formula, space group, system, theory, result, observed
IrAgZn2, P4/mmm, -, r²SCAN, N_5d(E_F) of Ir in states/(eV·Ir atom) 0.38; N_4d(E_F) of Ag in states/(eV·Ag atom) 0.035; N_3d(E_F) of Zn in states/(eV·Zn atom) 0.013, -
Ca4O3F2, C2/m, -, r²SCAN, average electron effective mass 0.58 mₑ, -
Ti6RuGa3, P21/m, 99Ru Mössbauer spectrum, r²SCAN, Ru IS vs. Ru metal 0.11 mm/s; nuclear quadrupole coupling constant of ruthenium 0.41 mm/s; Ru-site V_zz 5.25 ×10²¹ V/m²; η_Q(Ru) 0.49, -
RbTl2PaTe4, P2/m, -, r2SCAN+rVV10, calculated minimum direct band gap 0.63 eV; calculated electronic band gap E_g with SOC included 0.16 eV, -
Li2HgMnBr6, R3, -, r2SCAN+U+rVV10, Mn spin moment magnitude (with SOC) 4.53 μ_B, -
Ba4Ca5, I4/mmm, -, r²SCAN, average Bader volume of Ba 47.8 Å3; average Bader volume of Ca 57.4 Å3, -
KEr2CuS4, Cmcm, -, r²SCAN, electron DOS effective mass 0.95 mₑ; effective density of states in the conduction band at 300 K 2.3e+19 per cm³; energy separation to the next conduction band 0.00 eV; effective mass of a hole (m*_h) 0.92 mₑ; valence-band density-of-states effective mass 1.3 mₑ; hole effective density of states (Nv) at 300 K 3.5e+19 per cm³, -
Sr2YBiO6, Fm-3m, -, HSE06, calculated minimum direct band gap 4.06 eV; calculated electronic band gap E_g with SOC included 4.09 eV; calculated lowest direct energy gap with spin–orbit effects 4.09 eV, -
NaPuVF6, P-31c, -, HSE06, maximum absolute site-projected moment within Pu spheres 4.42 μ_B; maximum absolute site-projected moment within V spheres 2.28 μ_B, -
Dy2OSeF2, P6_3/m, -, r²SCAN, ratio of bulk modulus to shear modulus 1.80; speed of longitudinal sound waves 4.69 km s⁻¹; S-wave velocity V_S 2.65 km s⁻¹; mean sound speed 2.95 km s⁻¹; Debye temperature θ_D 350 K; minimum lattice thermal conductivity 0.88 W m-1 K-1, -
MnAgAuZn, F-43m, -, r²SCAN, first-neighbor distance r(Ag–Zn) 2.75 angstrom; first-neighbor distance r(Mn–Ag) 2.75 angstrom; first-neighbor distance r(Mn–Au) 2.75 angstrom, -
NbCo5, Cmmm, -, r2SCAN + spin-orbit coupling, MAE density 0.59 MJ/m³; MCA energy 0.052 meV per magnetic atom; μ₀H_K 1.4 T; magnetic hardness parameter κ 0.80; upper limit of the energy product 231 kJ/m³; spin magnetization 1.08 T, -
BaCo(SO4)2, P-1, -, HSE06, calculated E_gap 4.99 eV, -
LiMg4Ru2H13, P6_3/mmc, -, r²SCAN, incompressibility 67 GPa, -
Hf2ZnSb, P2_1/m, -, r²SCAN, "absorption cross section per particle volume (C_abs/V) for a small sphere immersed in water, 400 to 700 nm 13 μm²/μm³; absorption cross section per particle volume (C_abs/V) for a small sphere immersed in water, 700 to 1350 nm 6.2 μm²/μm³", -
Ca2InGe, Amm2, -, r²SCAN, unsigned quadrupole coupling constant (QCC) of Ge 19.1 MHz; highest pure quadrupole resonance frequency of germanium 3.08 MHz, -
YTiTaO6 (yttrium titanium tantalate), P-31c, -, r2SCAN + spin-orbit coupling, hole-band spin splitting 0.00 meV; valence-band spin-splitting coefficient α 0.00 eV Å; magnitude of the conduction-band spin splitting 0.00 meV; conduction-band spin-splitting coefficient α 0.00 eV Å, -
Ba3As2S8, P21/c, -, r2SCAN+rVV10, electron DOS effective mass 0.70 mₑ; effective density of states in the conduction band at 300 K 1.5e+19 per cm³; energy separation to the next conduction band 0.15 eV; effective mass of a hole (m*_h) 1.2 mₑ; valence-band density-of-states effective mass 1.8 mₑ; hole effective density of states (Nv) at 300 K 6.3e+19 per cm³, -
AlPNCl5, P-1, -, r2SCAN+rVV10, E above hull 57 meV atom⁻¹; cohesive energy 3.59 eV per atom; ρ_calc 2.00 g/cm^3, "AlPNCl5 (phase not stated): density = 1.91 g/cm³ (single crystal, triclinic, X-ray density)"
TaWTe4, Cm, -, r2SCAN+rVV10, wavelength of the dip in R(λ) 690 nm; minimum reflectance of the dip 35 %, -
Sn5As4S, I4/mmm, -, r²SCAN, "Drude plasma energy ħΩ_p 6.74 eV; Fermi velocity v_F (rms) 10.8 ×10⁵ m/s; product of resistivity and mean free path 12.4 ×10⁻¹⁶ Ω m²; ω_p,min 6.08 eV; maximum Drude plasma frequency 7.05 eV; product of resistivity and electron mean free path along the most favourable axis 11.7 ×10⁻¹⁶ Ω m²", -
TeSe3O9, Cc, -, r2SCAN shifted to the HSE06 gap, refractive index at 589 nm in a direction 4° from the a axis 2.01; refractive index for 589 nm light polarised parallel to the b-axis 2.08; n(589 nm) nearly ⊥ ab 2.09, -
Ta3SeBr6Cl, P3m1, -, HSE06, calculated minimum direct band gap 1.53 eV; calculated electronic band gap E_g with SOC included 1.54 eV; calculated lowest direct energy gap with spin–orbit effects 1.54 eV, -
Al2Se2S, Imm2, -, r2SCAN+rVV10, ratio of bulk modulus to shear modulus 1.56; speed of longitudinal sound waves 4.46 km s⁻¹; S-wave velocity V_S 2.62 km s⁻¹; mean sound speed 2.91 km s⁻¹; Debye temperature θ_D 301 K; minimum lattice thermal conductivity 0.65 W m-1 K-1, -